Calculated properties

crystal, system, theory, remark, result
non-crystalline In-Zn oxide of metal composition In:Zn = 5:1, "O atom (bonded to 3 In; 2.81 Å from the defect) at interstitial H (charge -1; as H on metal; nearest metals Zn at 1.7 Å, In at 2.0 Å, Zn at 2.5 Å, Zn at 3.2 Å and In at 3.3 Å)", r²SCAN, such values missed their lab check; a learned potential made the glass; usually not the lowest form at this charge, quadrupole coupling C_Q of ¹⁷O 4.62 MHz; field-gradient asymmetry η 0.66
non-crystalline Ga-Zn oxide of metal composition Ga:Zn = 1:2, "O atom (bonded to 2 Ga and 1 Zn at 1.85 to 2.02 Å), sample 6, generated by quenching, no defect introduced", LAK on r2SCAN geometries, such values missed their lab check; a learned potential made the glass, quadrupole coupling C_Q of ¹⁷O 4.75 MHz
amorphous Ga-Zn oxide (Ga:Zn = 5:1), "O atom (bonded to 3 Ga at 1.81 to 2.00 Å), defect-free, quenched sample 6", LAK on r2SCAN geometries, such values missed their lab check; a learned potential made the glass, quadrupole coupling C_Q of ¹⁷O 4.81 MHz
non-crystalline In-Zn oxide of metal composition In:Zn = 1:3, "O atom (bonded to 1 In and 3 Zn; 3.39 Å from the defect) at an O vacancy with one H 3.7 Å away (charge -1; as H on metal; the missing O was bonded to 4 Zn; the metals nearest to the vacant site are Zn at 1.3 Å, Zn at 1.7 Å, Zn at 1.7 Å, Zn at 2.8 Å and In at 3.3 Å)", r²SCAN, "such values missed their lab check; a learned potential made the glass; it may ionize in a larger cell; metals trap two of the electrons, and in HSE06 such forms are almost never as stable as charge +1; includes a lasting rearrangement of the glass", quadrupole coupling C_Q of ¹⁷O 1.42 MHz; field-gradient asymmetry η 0.55
amorphous oxide with a metal composition of In:Ga:Zn = 3:1:2, "O atom (bonded to 1 In and 4 Zn; 2.88 Å from the defect) at an O vacancy holding two H (charge 0; as two H on metals; the missing O was bonded to 2 In, 1 Ga and 1 Zn; nearest metals In at 2.0 Å, In at 2.2 Å, Ga at 2.3 Å, Zn at 2.8 Å and Ga at 3.3 Å)", r²SCAN, such values missed their lab check; a learned potential made the glass; includes a lasting rearrangement of the glass, quadrupole coupling C_Q of ¹⁷O 1.19 MHz; field-gradient asymmetry η 0.10
amorphous In-Ga-Zn oxide (In:Ga:Zn = 2:1:3), "O atom (bonded to 2 In and 2 Zn at 1.94 to 2.27 Å), defect-free, quenched sample 4", r2SCAN with semicore states, "such values missed their lab check; a learned potential made the glass; the sign means little, as η is near 1", quadrupole coupling C_Q of ¹⁷O -2.49 MHz
amorphous oxide with a metal composition of In:Ga:Zn = 3:2:1, "O atom (bonded to 2 In, 1 Ga and 1 Zn; 2.74 Å from the defect) at interstitial H (charge -1; as a hydroxyl; nearest metals Zn at 2.2 Å, Zn at 2.4 Å, Zn at 2.5 Å, In at 3.0 Å and In at 3.1 Å)", LAK on r2SCAN geometries, "such values missed their lab check; a learned potential made the glass; the structure isn't a minimum in HSE06; it may ionize in a larger cell; metals trap two of the electrons, and in HSE06 such forms are almost never as stable as charge +1", quadrupole coupling C_Q of ¹⁷O 3.66 MHz
non-crystalline Ga-Zn oxide of metal composition Ga:Zn = 2:1, "O atom (neighbours Ga at 1.93 Å (which has 4 O), Ga at 1.94 Å (4 O), Zn at 2.03 Å (4 O), Ga at 2.09 Å (5 O); 3.52 Å from the defect) at an O vacancy holding one H (charge +1; as H on metal; the missing O was bonded to 3 Ga; nearest metals Ga at 1.6 Å, Ga at 2.7 Å, Ga at 3.2 Å, Ga at 3.4 Å and Zn at 3.4 Å)", LAK on r2SCAN geometries, "such values missed their lab check; a learned potential made the glass; the sign means little, as η is near 1", quadrupole coupling C_Q of ¹⁷O -4.21 MHz; field-gradient asymmetry η 0.95
non-crystalline In-Zn oxide of metal composition In:Zn = 1:1, "O atom (bonded to 1 In and 2 Zn at 1.87 to 2.04 Å), sample 7, generated by quenching, no defect introduced", r2SCAN with semicore states, such values missed their lab check; a learned potential made the glass, quadrupole coupling C_Q of ¹⁷O 3.49 MHz
amorphous oxide with a metal composition of In:Ga:Zn = 2:1:1, "O atom (bonded to 3 In; to 4 In without the defect; 2.36 Å from the defect) at an O vacancy holding one H (charge +1; as H on metal; the missing O was bonded to 3 In; nearest metals In at 1.9 Å, In at 2.1 Å, In at 2.3 Å, In at 3.1 Å and Ga at 3.3 Å)", r²SCAN, such values missed their lab check; a learned potential made the glass, quadrupole coupling C_Q of ¹⁷O 5.70 MHz; field-gradient asymmetry η 0.24
amorphous In-Ga oxide (In:Ga = 1:5), "O atom (bonded to 3 Ga; 3.76 Å from the defect) at interstitial H (charge -1; as H on metal; nearest metals Ga at 1.5 Å, In at 2.5 Å, Ga at 2.8 Å, Ga at 2.9 Å and Ga at 3.2 Å)", LAK on r2SCAN geometries, such values missed their lab check; a learned potential made the glass; usually not the lowest form at this charge, quadrupole coupling C_Q of ¹⁷O 3.30 MHz
amorphous oxide with a metal composition of In:Ga:Zn = 1:2:1, "O atom (bonded to 1 In, 1 Ga and 1 Zn; 3.16 Å from the defect) at interstitial H (charge +1; as a hydroxyl; nearest metals Zn at 2.2 Å, Zn at 2.6 Å, Ga at 2.7 Å, Ga at 2.8 Å and In at 2.9 Å)", LAK on r2SCAN geometries, such values missed their lab check; a learned potential made the glass, quadrupole coupling C_Q of ¹⁷O 4.17 MHz
amorphous In-Ga-Zn oxide (In:Ga:Zn = 2:1:2), "O atom (bonded to 2 In and 2 Zn; 2.66 Å from the defect) at an O vacancy holding one H (charge +1; as H on metal; the missing O was bonded to 2 In and 1 Zn; nearest metals In at 2.1 Å, Zn at 2.5 Å, Zn at 2.6 Å, In at 2.7 Å and Zn at 3.2 Å)", HSE06 on r2SCAN geometries, such values missed their lab check; a learned potential made the glass, quadrupole coupling C_Q of ¹⁷O 2.86 MHz
non-crystalline In-Ga oxide of metal composition In:Ga = 1:2, "O atom (bonded to 1 In and 3 Ga; 3.00 Å from the defect) at interstitial H (charge +1; as a hydroxyl; nearest metals Ga at 2.4 Å, In at 2.8 Å, Ga at 2.8 Å, In at 3.0 Å and Ga at 3.1 Å)", r²SCAN, such values missed their lab check; a learned potential made the glass, quadrupole coupling C_Q of ¹⁷O 3.11 MHz; field-gradient asymmetry η 0.48
non-crystalline Ga2O3, "O atom (bonded to 3 Ga at 1.83 to 1.92 Å), sample 8, generated by quenching, no defect introduced", LAK on r2SCAN geometries, such values missed their lab check; a learned potential made the glass, quadrupole coupling C_Q of ¹⁷O 4.42 MHz
amorphous oxide with a metal composition of In:Ga:Zn = 2:3:1, "O atom (bonded to 3 Ga; 1.86 Å from the defect) at an O vacancy holding two H (charge +2; as one H on metal and a hydroxyl; the missing O was bonded to 1 In and 2 Ga; nearest metals Ga at 1.9 Å, In at 1.9 Å, Ga at 3.1 Å, Ga at 3.2 Å and Ga at 3.6 Å)", r²SCAN, "such values missed their lab check; a learned potential made the glass; includes a lasting rearrangement of the glass; the sign means little, as η is near 1", quadrupole coupling C_Q of ¹⁷O 2.78 MHz; field-gradient asymmetry η 0.95
amorphous Ga-Zn oxide (Ga:Zn = 1:5), "O atom (bonded to 1 Ga and 3 Zn; 3.96 Å from the defect) at an O vacancy (charge 0; the missing O was bonded to 1 Ga and 3 Zn; nearest metals Ga at 1.6 Å, Zn at 1.7 Å, Zn at 2.6 Å, Zn at 2.8 Å and Ga at 3.2 Å)", r²SCAN, such values missed their lab check; a learned potential made the glass, quadrupole coupling C_Q of ¹⁷O -2.56 MHz; field-gradient asymmetry η 0.10
non-crystalline In2O3, "O atom (bonded to 3 In; 3.08 Å from the defect) at an O vacancy with one H 3.3 Å away (charge -1; as H on metal; the missing O was bonded to 3 In; the metals nearest to the vacant site are In at 1.4 Å, In at 1.9 Å, In at 2.3 Å, In at 3.1 Å and In at 3.8 Å)", r²SCAN, "such values missed their lab check; a learned potential made the glass; metals trap two of the electrons, and in HSE06 such forms are almost never as stable as charge +1", quadrupole coupling C_Q of ¹⁷O 3.77 MHz; field-gradient asymmetry η 0.51
non-crystalline In-Zn oxide of metal composition In:Zn = 1:2, "O atom (bonded to 2 In and 1 Zn; 1.65 Å from the defect) at interstitial H (charge +1; as a hydroxyl; nearest metals Zn at 2.2 Å, Zn at 2.5 Å, In at 2.6 Å, In at 2.6 Å and In at 2.8 Å)", r²SCAN, such values missed their lab check; a learned potential made the glass, quadrupole coupling C_Q of ¹⁷O 3.63 MHz; field-gradient asymmetry η 0.42
amorphous oxide with a metal composition of In:Ga:Zn = 1:1:4, "O atom (bonded to 4 Zn; 2.99 Å from the defect) at interstitial H (charge -1; as a hydroxyl; nearest metals Zn at 2.3 Å, Zn at 2.5 Å, Zn at 2.5 Å, Zn at 2.6 Å and Zn at 2.9 Å)", LAK on r2SCAN geometries, "such values missed their lab check; a learned potential made the glass; metals trap two of the electrons, and in HSE06 such forms are almost never as stable as charge +1; includes a lasting rearrangement of the glass", quadrupole coupling C_Q of ¹⁷O -1.18 MHz
non-crystalline In-Zn oxide of metal composition In:Zn = 1:5, "O atom (bonded to 4 Zn; 2.73 Å from the defect) at an O vacancy holding two H (charge 0; as two H on metals; the missing O was bonded to 4 Zn; nearest metals Zn at 1.7 Å, Zn at 2.0 Å, Zn at 2.1 Å, Zn at 2.6 Å and In at 3.1 Å)", LAK on r2SCAN geometries, such values missed their lab check; a learned potential made the glass, quadrupole coupling C_Q of ¹⁷O 4.19 MHz
amorphous In-Ga-Zn oxide (In:Ga:Zn = 1:4:1), "O atom (bonded to 1 In, 2 Ga and 1 Zn at 1.88 to 2.35 Å), defect-free, quenched sample 6", r2SCAN with semicore states, such values missed their lab check; a learned potential made the glass, quadrupole coupling C_Q of ¹⁷O 2.19 MHz
non-crystalline In-Ga oxide of metal composition In:Ga = 2:1, "O atom (bonded to 1 In and 2 Ga; 1.53 Å from the defect) at an O vacancy with one H 4.4 Å away (charge +1; as H on metal; the missing O was bonded to 1 In and 2 Ga; the metals nearest to the vacant site are Ga at 2.1 Å, Ga at 2.5 Å, In at 2.7 Å, In at 3.1 Å and Ga at 3.2 Å)", HSE06 on r2SCAN geometries, "such values missed their lab check; a learned potential made the glass; the sign means little, as η is near 1", quadrupole coupling C_Q of ¹⁷O -5.18 MHz
amorphous oxide with a metal composition of In:Ga:Zn = 4:1:1, "O atom (of a hydroxyl; neighbours In at 2.14 Å (which has 5 O), In at 2.30 Å (5 O), In at 2.34 Å (5 O); H at 0.991 Å; 0.99 Å from the defect) at an O vacancy holding two H (charge +2; as one H on metal and a hydroxyl; the missing O was bonded to 4 In; nearest metals In at 2.1 Å, In at 2.3 Å, In at 2.5 Å, In at 2.6 Å and Ga at 3.3 Å)", LAK on r2SCAN geometries, such values missed their lab check; a learned potential made the glass, quadrupole coupling C_Q of ¹⁷O -5.36 MHz; field-gradient asymmetry η 0.38
amorphous oxide with a metal composition of In:Ga:Zn = 10:1:1, "O atom (bonded to 3 In and 1 Zn; 3.65 Å from the defect) at an O vacancy holding two H (charge +2; as one H on metal and a hydroxyl; the missing O was bonded to 2 In and 1 Ga; nearest metals Ga at 1.8 Å, In at 2.0 Å, In at 2.3 Å, In at 3.2 Å and In at 3.5 Å)", HSE06 on r2SCAN geometries, such values missed their lab check; a learned potential made the glass, quadrupole coupling C_Q of ¹⁷O -3.43 MHz
non-crystalline In-Zn oxide of metal composition In:Zn = 2:1, "O atom (bonded to 2 In and 2 Zn; 2.98 Å from the defect) at interstitial H (charge -1; as a hydroxyl; nearest metals Zn at 2.3 Å, In at 2.5 Å, In at 2.7 Å, In at 2.8 Å and In at 2.9 Å)", r²SCAN, "such values missed their lab check; a learned potential made the glass; it may ionize in a larger cell; metals trap two of the electrons, and in HSE06 such forms are almost never as stable as charge +1", quadrupole coupling C_Q of ¹⁷O -1.37 MHz; field-gradient asymmetry η 0.77
amorphous oxide with a metal composition of In:Ga:Zn = 1:1:2, "O atom (bonded to 2 In and 1 Ga; 3.67 Å from the defect) at interstitial H (charge -1; as a hydroxyl; nearest metals Zn at 2.5 Å, Zn at 2.5 Å, Zn at 2.7 Å, Ga at 2.8 Å and In at 3.1 Å)", HSE06 on r2SCAN geometries, "such values missed their lab check; a learned potential made the glass; it may ionize in a larger cell; metals trap two of the electrons, and in HSE06 such forms are almost never as stable as charge +1; includes a lasting rearrangement of the glass", quadrupole coupling C_Q of ¹⁷O 3.96 MHz
amorphous In-Ga-Zn oxide (In:Ga:Zn = 1:3:6), "O atom (neighbours Ga at 1.90 Å (which has 5 O), Zn at 1.95 Å (4 O), In at 2.13 Å (5 O), Zn at 2.48 Å (4 O); 2.6 Å from the defect) at an O vacancy holding two H (charge 0; as two H on metals; the missing O was bonded to 3 In and 1 Zn; nearest metals Zn at 2.3 Å, In at 2.3 Å, In at 2.4 Å, In at 2.5 Å and In at 3.0 Å)", r²SCAN, such values missed their lab check; a learned potential made the glass, quadrupole coupling C_Q of ¹⁷O 2.99 MHz; field-gradient asymmetry η 0.30
non-crystalline In-Ga oxide of metal composition In:Ga = 1:1, "O atom (bonded to 3 In and 1 Ga at 1.86 to 2.29 Å), sample 8, generated by quenching, no defect introduced", LAK on r2SCAN geometries, such values missed their lab check; a learned potential made the glass, quadrupole coupling C_Q of ¹⁷O -1.88 MHz
amorphous In-Ga-Zn oxide (In:Ga:Zn = 3:1:1), "O atom (bonded to 3 In; 3.69 Å from the defect) at an O vacancy holding one H (charge +1; as H on metal; the missing O was bonded to 3 In and 1 Zn; nearest metals In at 2.1 Å, In at 2.2 Å, Zn at 2.2 Å, In at 2.4 Å and Ga at 2.9 Å)", HSE06 on r2SCAN geometries, such values missed their lab check; a learned potential made the glass, quadrupole coupling C_Q of ¹⁷O 3.11 MHz
low-density a-InGaZnO4 (ρ = 4.75 g/cm³), "O atom (bonded to 1 In, 1 Ga and 2 Zn; 2.54 Å from the defect) at an O vacancy (charge +2; the missing O was bonded to 1 In, 1 Ga and 2 Zn; nearest metals Zn at 1.9 Å, Ga at 2.2 Å, In at 2.6 Å, Zn at 2.7 Å and Zn at 3.0 Å)", LAK on r2SCAN geometries, "such values missed their lab check; a learned potential made the glass; includes a lasting rearrangement of the glass; the sign means little, as η is near 1", quadrupole coupling C_Q of ¹⁷O 1.02 MHz
non-crystalline Ga-Zn oxide of metal composition Ga:Zn = 1:1, "O atom (bonded to 2 Ga and 1 Zn at 1.84 to 1.96 Å), sample 6, generated by quenching, no defect introduced", LAK on r2SCAN geometries, such values missed their lab check; a learned potential made the glass, quadrupole coupling C_Q of ¹⁷O 4.27 MHz